DFT results

DD-RSH-CAM run on Bi3SbTe6 [R-3m], interstitial C, an ordered alloy finished: minimum C–Sb interatomic distance in charge state +4 = 2.20 Å, minimum C–Te interatomic distance in charge state +1 = 2.07 Å, minimum C–Te interatomic distance in charge state -2 = 2.11 Å